DFT results

BaTiO3 (perovskite, 8 f.u. cell, 3 La in place of Ba, 3 Al in place of Ti), single quasi-random supercell, zero stress by r²SCAN+rVV10 (remark: not checked against measurements) => energy relative to 0.625 perovskite BaTiO3 + 0.375 perovskite LaAlO3 160.7 meV per formula unit